First-principles data

In2Al3PAs4 (Imm2)
functional: TASK
calculated band gap: 2.26 eV